gallium antimonide, missing Sb atom, spin magnetic moments of 0 and 1 μB in charge states +1 and 0, respectively
functional: HISS
remark: one charge is never the lowest (negative U); this method missed its lab check
donor level (+/0) above Ev: 0.65 eV
donor level (+/0) below Ec: 0.43 eV

rhombohedral bismuth telluride (space group No. 166), Ti in an interstitial position
functional: DD-RSH-CAM
remark: a lower state may be missing; spin-orbit coupling matters here, and is left out; less sure for a partly filled d or f shell; a charge may not be stable; this method missed its lab check
triple donor level (3+/2+) above Ev: 0.08 eV
triple donor level (3+/2+) below Ec: 0.62 eV

Al7BN8 (space group No. 8), Ni-for-Al substitution, ordered compound, not a random alloy, Wyckoff site 4b, 4 × N at d_avg = 1.90 Å
functional: r2SCAN with HSE06 band edges
remark: less sure for a partly filled d or f shell; an unsure finite-size correction; the host's gap may be too narrow; this method missed its lab check
triple donor level (3+/2+) above Ev: 0.64 eV
triple donor level (3+/2+) below Ec: 4.45 eV

Ga3AlP4 (space group P-43m), Fe on Ga's site, an ordered alloy
functional: DD-RSH-CAM
remark: less sure for a partly filled d or f shell; this method missed its lab check
acceptor level (0/−) above Ev: 0.94 eV
acceptor level (0/−) below Ec: 1.43 eV

C-type yttrium oxide, Ni-for-Y substitution, Y site surrounded by 6 O atoms averaging 2.28 Å away, m_tot(q = +2) = 1 μB, m_tot(q = +1) = 0 μB, q = +2 not in its ground-state configuration
functional: HISS
remark: the same atoms are lower as another defect; the host itself traps this carrier about as well; this method missed its lab check
double donor level (2+/+) above Ev: 0.71 eV
double donor level (2+/+) below Ec: 5.72 eV

aluminum nitride, W-for-Al substitution, spin magnetic moments of 2 and 3 μB in charge states +1 and 0, respectively
functional: HSE
remark: the spin is unsure
donor level (+/0) above Ev: 4.07 eV
donor level (+/0) below Ec: 1.53 eV

gallium arsenide, C-for-As substitution next to a missing As atom, spin magnetic moments of 0 and 1 μB in charge states 0 and -1, respectively, metastable in charge state 0
functional: DD-r2SCAN
remark: one charge is never the lowest (negative U)
acceptor level (0/−) above Ev: 1.07 eV
acceptor level (0/−) below Ec: 0.28 eV

an extra La atom in amorphous HfSiO4, mean over cells' lowest sites
functional: HSE06 on r2SCAN geometries
remark: not checked against measurements; a learned potential made the glass; charge or spin leaves the guest in some cells; a charge between them is left out, as it didn't stay on the guest
transition level (3+/+) above Ev: 4.14 eV

polar orthorhombic hafnium oxide (space group No. 29), S-for-O substitution, lattice site of multiplicity 4 and Wyckoff letter a, bonded to 3 Hf and 1 O, bond lengths averaging 2.21 Å
functional: r2SCAN with HSE06 band edges
remark: an unsure finite-size correction; the host's gap may be too narrow
transition level (6+/2+) above Ev: 1.30 eV
transition level (6+/2+) below Ec: 4.78 eV

silicon, Sb at a substitutional site next to Te at a substitutional site, spin magnetic moments of 0 and 1 μB in charge states +3 and +2, respectively
functional: DD-r2SCAN
remark: the pair isn't bound at some charges
triple donor level (3+/2+) above Ev: 0.00 eV
triple donor level (3+/2+) below Ec: 1.15 eV

interstitial oxygen in amorphous indium gallium oxide (In:Ga = 1:5), site where the 0 charge state forms a peroxide anion, each O coordinated to two Ga, at 1.97 and 2.01 Å for one O and 1.92 and 2.02 Å for the other
functional: HSE
remark: a learned potential made the glass; not checked against measurements, and a related check on crystals missed; one site in one model; includes a lasting rearrangement of the glass
transition level (0/2−) above Ev: 1.58 eV

BiSbTe3 (space group No. 10), W in an interstitial position, ordered alloy
functional: HSE
remark: an unsure finite-size correction; a lower state may be missing; spin-orbit coupling matters here, and is left out; less sure for a partly filled d or f shell; this method missed its lab check
triple donor level (3+/2+) above Ev: 0.40 eV
triple donor level (3+/2+) below Ec: 0.24 eV
transition level (2+/0) above Ev: 0.46 eV
transition level (2+/0) below Ec: 0.18 eV